Crystal & System & Method & Remark & Result \\
\hline
a free-standing (001) film of 5 cation layers cut from antipolar orthorhombic (Pbca) ZrO2 & indexed on a 10.1 × 5.3 × 5.1 Å cell, bare & r2SCAN+rVV10 & not checked against measurements & layer-averaged cation Bader charge (cation layer 1 from the surface, mean of top and bottom) 2.59 e; layer-averaged cation Bader charge (cation layer 2 from the surface, mean of top and bottom) 2.67 e; layer-averaged cation Bader charge (cation layer 3 from the surface, mean of top and bottom) 2.68 e \\
gas-phase reaction HfCl4 + cyclo[NHSiH2NHSiH2] → Hf(NHSiH2NHSiH2Cl)Cl3 & second reactant: a molecular model of a silazane ring of two Si; surface modeled: silicon nitride & PBE0-D3(BJ)//ωB97X-D3(BJ) & not checked against measurements; the new group bends back onto the metal, which a surface may not allow; a structure keeps a stray imaginary mode & 298 K reaction enthalpy -104.9 kJ/mol \\